1. FeLaSi3 in I4mm, neutral V_Fe center, 25-atom cell: r2SCAN average displacement of first-nearest-neighbor atoms away from the defect site 0.175 angstrom, maximum change in position of a host atom 0.395 angstrom
2. GaCoFeV in F-43m, neutral v_Co center, 32-atom cell: r2SCAN (remark: doubtful) average displacement of first-nearest-neighbor atoms away from the defect site -0.082 angstrom, maximum change in position of a host atom 0.100 angstrom
3. Ni7Mo in Fm-3m, neutral Mo_Ni center (next to 12 Ni), 32-atom cell: r2SCAN average displacement of first-nearest-neighbor atoms away from the defect site 0.013 angstrom, maximum change in position of a host atom 0.013 angstrom
4. D022 Ni3W, neutral V_Ni center (site 1 of 2), 36-atom cell: r2SCAN average displacement of first-nearest-neighbor atoms away from the defect site -0.037 angstrom, maximum change in position of a host atom 0.071 angstrom
5. MnYMg14 in P-6m2, neutral Mn_Mg center (next to 12 Mg), 32-atom cell: PBEsol average displacement of first-nearest-neighbor atoms away from the defect site -0.055 angstrom, maximum change in position of a host atom 0.130 angstrom
6. Y2AuZn5 in P21/m, neutral Zn vacancy (5-fold site), 32-atom cell: r2SCAN average displacement of first-nearest-neighbor atoms away from the defect site -0.073 angstrom, maximum change in position of a host atom 0.136 angstrom
7. TiNbWN3 in P-6, neutral N vacancy, 36-atom cell: r2SCAN average displacement of first-nearest-neighbor atoms away from the defect site 0.015 angstrom, maximum change in position of a host atom 0.041 angstrom
8. AgCu2I4 in I-4, neutral Cu-on-Ag antisite, 35-atom cell: r2SCAN average displacement of first-nearest-neighbor atoms away from the defect site -0.202 angstrom, maximum change in position of a host atom 0.208 angstrom
9. B2 GaRh, neutral Rh_Ga center, 32-atom cell: r2SCAN average displacement of first-nearest-neighbor atoms away from the defect site 0.082 angstrom, maximum change in position of a host atom 0.094 angstrom
10. GaFeMnCr in F-43m, neutral Cr_Mn center, 32-atom cell: PBEsol average displacement of first-nearest-neighbor atoms away from the defect site 0.006 angstrom, maximum change in position of a host atom 0.017 angstrom
11. NbCaSr2O6 in P2_1/c, neutral Sr_Ca center, 40-atom cell: r2SCAN average displacement of first-nearest-neighbor atoms away from the defect site 0.092 angstrom, maximum change in position of a host atom 0.199 angstrom
12. NaBaScSi2O7 in P21/m, neutral O vacancy (site 4 of 5), 24-atom cell: HSE06 average displacement of first-nearest-neighbor atoms away from the defect site -0.137 angstrom, maximum change in position of a host atom 0.397 angstrom
13. Sc4PSe2S in P2/m, neutral V_Sc center (next to 2 P, 1 S and 3 Se), 32-atom cell: r2SCAN average displacement of first-nearest-neighbor atoms away from the defect site 0.006 angstrom, maximum change in position of a host atom 0.059 angstrom
14. In3Pt12Mn in P4/mmm, neutral V_In center (site 2 of 2), 32-atom cell: PBEsol average displacement of first-nearest-neighbor atoms away from the defect site -0.062 angstrom, maximum change in position of a host atom 0.110 angstrom
15. CrLiRbO4 in P31c, neutral V_Cr center, 42-atom cell: r2SCAN average displacement of first-nearest-neighbor atoms away from the defect site -0.456 angstrom, maximum change in position of a host atom 0.915 angstrom
16. Mo2SSe2Te in P-6m2, neutral Mo_Se center (site 1 of 2), 36-atom cell: r2SCAN+rVV10 average displacement of first-nearest-neighbor atoms away from the defect site -0.163 angstrom, maximum change in position of a host atom 0.176 angstrom
17. PdRb2I6 in I4/m, #87, neutral antisite I on the Pd sublattice, supercell of 36 atoms: r2SCAN average displacement of first-nearest-neighbor atoms away from the defect site 0.301 angstrom, maximum change in position of a host atom 0.478 angstrom
18. Hf2PdNi9 in P4/mmm, neutral Ni vacancy (site 4 of 4), 48-atom cell: r2SCAN average displacement of first-nearest-neighbor atoms away from the defect site -0.012 angstrom, maximum change in position of a host atom 0.172 angstrom
19. Cr4FeMgO8 in Imm2, neutral V_Cr center (site 1 of 2), 28-atom cell: PBEsol average displacement of first-nearest-neighbor atoms away from the defect site 0.181 angstrom, maximum change in position of a host atom 0.240 angstrom
20. Al2EuGe2 in P-3m1, neutral Ge_Al center, 30-atom cell: PBEsol average displacement of first-nearest-neighbor atoms away from the defect site 0.003 angstrom, maximum change in position of a host atom 0.109 angstrom
21. Zn2PBr in I-42d, neutral P_Br center, 32-atom cell: r2SCAN average displacement of first-nearest-neighbor atoms away from the defect site -0.334 angstrom, maximum change in position of a host atom 0.343 angstrom
22. In2Sc2Y3N7 in R3m, neutral In_Sc center (site 1 of 2), 42-atom cell: r2SCAN average displacement of first-nearest-neighbor atoms away from the defect site 0.070 angstrom, maximum change in position of a host atom 0.072 angstrom
23. Al2GaIn4As7 in R3m, neutral V_Al center (site 2 of 2), 42-atom cell: r2SCAN average displacement of first-nearest-neighbor atoms away from the defect site -0.563 angstrom, maximum change in position of a host atom 2.163 angstrom
24. low cristobalite (SiO2), neutral V_Si center, 24-atom cell: r2SCAN average displacement of first-nearest-neighbor atoms away from the defect site -0.216 angstrom, maximum change in position of a host atom 0.562 angstrom
25. GeSiC in P1, neutral Si_C center (site 4 of 4), 48-atom cell: r2SCAN average displacement of first-nearest-neighbor atoms away from the defect site 0.265 angstrom, maximum change in position of a host atom 0.296 angstrom
26. PtCaRa2O6 in Fm-3m, neutral Ra_Ca center, 40-atom cell: r2SCAN average displacement of first-nearest-neighbor atoms away from the defect site 0.095 angstrom, maximum change in position of a host atom 0.095 angstrom
27. Mo6W5V in Immm, neutral v_Mo center (next to 1 V and 7 W), 24-atom cell: r2SCAN average displacement of first-nearest-neighbor atoms away from the defect site -0.030 angstrom, maximum change in position of a host atom 0.036 angstrom
28. NiSc7Br12 in R-3, neutral V_Br center (site 2 of 2), 40-atom cell: r2SCAN average displacement of first-nearest-neighbor atoms away from the defect site -0.124 angstrom, maximum change in position of a host atom 0.391 angstrom
29. LiCu3MnSe4 in P-43m, neutral Cu-on-Mn antisite, 36-atom cell: PBEsol average displacement of first-nearest-neighbor atoms away from the defect site 0.078 angstrom, maximum change in position of a host atom 0.078 angstrom
30. SnHg2GeAs4 in I-4, neutral Hg_As center, 32-atom cell: r2SCAN average displacement of first-nearest-neighbor atoms away from the defect site 0.179 angstrom, maximum change in position of a host atom 0.405 angstrom
31. orthorhombic NiMnGe in Pnma, neutral V_Ni center, 24-atom cell: r2SCAN average displacement of first-nearest-neighbor atoms away from the defect site -0.028 angstrom, maximum change in position of a host atom 0.143 angstrom
32. HfTi3C2N2 in P4/mmm, neutral C-on-N antisite (next to 6 Ti), 32-atom cell: r2SCAN average displacement of first-nearest-neighbor atoms away from the defect site -0.018 angstrom, maximum change in position of a host atom 0.037 angstrom